First-principles data

Q: What does HSE06 hybrid DFT give for a Cs-on-Ba substitution (next to 12 Ag and 6 Au) in Ba$_2$Au$_5$Ag$_5$ [Pmmm] (sublattice concentration 1/4)?
A: The density of states within about 0.4 eV of the Fermi energy is 0.316 states/eV per atom.